| Crystal | Space group | Case | Functional | Mean atomic volume [A^3/atom] |
|---|---|---|---|---|
| Pb2HgSn2Te5 | No. 99 | +1% biaxial strain in the (001) plane | DFT-r2SCAN | 32 |
| TlAl2 | No. 164 | - | DFT-PBEsol | 21 |
| TeSi3O8 | No. 5 | - | DFT-PBE | 16 |
| Al2PBr | R-3m | - | PET-OMat-S (machine-learned potential) | 21 |